Computed values

compound & case & theory & F Hirshfeld charge [e] & C Hirshfeld charge [e] & N Hirshfeld charge [e] & F Hirshfeld spin population & C Hirshfeld spin population & N Hirshfeld spin population \\
\hline
gaseous FCN⁻ & doublet, anion of: cyanogen fluoride & ωB97X-D3(BJ) & -0.30 & -0.22 & -0.49 & 0.25 & 0.47 & 0.28 \\